With r²SCAN ΔSCF on r²SCAN+rVV10 geometries, we obtain for a surface O atom (bonded to Mo of the adsorbate; 2.0 Å above the adsorbate-free surface's top heavy atom) beside reacted MoF6 (split into F5MoO (with O from the slab, with no bond to the surface) and F (on Al)) on amorphous Al2O3 with 7.2 OH per nm² (coverage 0.90 per nm²) (remark: its lab check passed, but had no case like this; one small patch, and a learned potential made the glass; the surface is metastable, as it has a lower form; includes a rearrangement of the slab; other products may be lower; less sure, as electrons probably drifted into a level that the hole pulls down) a core-level O 1s binding energy (from the vacuum level of the adsorbate-free surface, calibrated to one measured line) of 537.44 eV, a core-level O 1s binding-energy shift (relative to the substrate's own line) of 1.41 eV and a final-state (screening) part of the O 1s shift (relative to the substrate's own line) of -0.57 eV. Calculations on a surface O atom (bonded to Si, and to Si of the adsorbate; 3.3 Å below the adsorbate-free surface's top heavy atom) beside the adsorbed product of the step O-H* + SiMe3(NMe2) → O-SiMe3* + HNMe2 on low-cristobalite SiO₂ (101) facet carrying trimethylsilyloxy groups at 2.4/nm² and OH at 2.4/nm² (areal coverage of 0.61 per square nanometer) with PBEsol ΔSCF on r²SCAN+rVV10 geometries (remark: its lab check passed, but had no case like this; one of several forms of this termination; the product may have lower forms) yield a core-level O 1s binding energy (from the vacuum level of the adsorbate-free surface, calibrated to one measured line) of 536.64 eV and a core-level O 1s binding-energy shift (relative to the substrate's own line) of -0.59 eV. Calculations on a surface O atom (bonded to 2 H and Hf; accepting an H bond from O, donating 2 H bonds to O; 1.5 Å below the adsorbate-free surface's top heavy atom) beside reacted hexafluoroacetylacetone (enol) (split into C5HF6O2 (on Hf) and H (on O)) on amorphous HfO2 with 6.7 OH per nm² (coverage 0.84 per nm²) with HSE06 ΔSCF on r²SCAN+rVV10 geometries (remark: its lab check passed, but had no case like this; one small patch, and a learned potential made the glass; other products may be lower) yield a core-level O 1s binding energy (from the vacuum level of the adsorbate-free surface, calibrated to one measured line) of 537.70 eV and a core-level O 1s binding-energy shift (relative to the substrate's own line) of 3.35 eV.